With MACE-MPA-0 (machine-learned potential), we obtain for CoPtGeSi (#99) a mean atomic volume of 13.8 Å³/atom. With PET-OMAD-S (machine-learned potential), we obtain for SbVO₄ (#125) a mean atomic volume of 11.8 Å³/atom.